First-principles data

Q: What does PBEsol give for the (110) surface of Al3 Ta1 Ti2 in Pmmm, no. 47 (6.9 Å thick film)?
A: The surface energy is 1.96 J m⁻².

Q: What does r2SCAN give for the (111) surface of actinium dihydride (AcH2) in Fm-3m, no. 225 (13.5 Å thick film)?
A: The slab thickness between the outermost nuclei is 11.94 Å and the minimum nearest-neighbour distance is 2.441 Å.

Task: estimate the SevenNet-l3i5 (machine-learned potential) result for Ir1 Si4 Ti3 in Pm, no. 6.
Answer: enthalpy of formation -0.68 eV per atom

Q: What does PBEsol give for the (010) surface of AlIn5As6 in Cm (6.4 Å film)?
A: The electron affinity is 4.55 eV.

Task: estimate the r2SCAN result for the (001) surface of barium cuprate (BaCuO2) in Cmcm, no. 63 (8.0 Å thick film).
Answer: IP 3.67 eV

Q: What does PBEsol give for Cr2 Mg1 Ni1 O8 in C2/m, no. 12?
A: The mean interatomic distance between magnesium and its 6 nearest neighbouring atoms is 2.088 Å and the mean interatomic distance between nickel and its 6 nearest neighbouring atoms is 1.982 Å.

Q: What does PBEsol give for W2MoCrN4 in P-3m1 (remark: doubtful)?
A: The enthalpy of formation is -0.58 eV per atom.

Q: What does r2SCAN+D3(BJ) give for the (11-20) surface of Al1 As3 Ga2 in P3m1, no. 156 (8.0 Å thick film)?
A: The electron affinity is 4.05 eV.